Computed values

DFT (r2SCAN) gives Np2O8Pb [C2/m] a mh at 6° to the (001) plane normal of 1.3 m₀, a hole effective mass mh* at 6° from [100] of 2.5 m₀ and a hole mass along the b-axis of 3.1 m₀. r2SCAN+rVV10 gives LaPaS6Sr2 [R3] a hole effective mass in the ab plane of 5.2 m₀ and an effective mass of holes in the c direction of 6.0 m₀. r2SCAN+rVV10 gives C4H12Cl4S2Zr [Cc] an effective hole mass 2° away from the [101] direction of 5.2 m₀, a hole mass along the b-axis of 10 m₀ and an effective hole mass 19° away from the [10−1] direction of 18 m₀. r2SCAN+U gives K2MoO6P [Fmm2] a hole effective mass along [100] of 5.3 m₀ and an effective mass of holes in the c direction of 17 m₀. r2SCAN+U gives CoCuF4 [I4/mcm] a hole effective mass in the ab plane of 18 m₀ and an effective mass of holes in the c direction of 17 m₀. r2SCAN+rVV10 gives BeCs2Rb2Sb2 [R-3m] a hole effective mass in the ab plane of 2.1 m₀ and an effective mass of holes in the c direction of 1.4 m₀. r2SCAN+rVV10 predicts that RbHC4O4Cl6 [C2/c] has a mh at 13° to the (001) plane normal of 2.0 m₀, a hole mass along the b-axis of 6.0 m₀ and a hole effective mass mh* at 13° from [100] of 15 m₀. DFT (r2SCAN) gives BaPdF6 [R-3m] a hole effective mass in the ab plane of 4.9 m₀ and an effective mass of holes in the c direction of 13 m₀.